{"formula": "La3Au4Si4", "sg": "Immm", "xc": "r²SCAN", "enthalpy of formation [eV/atom]": -0.85}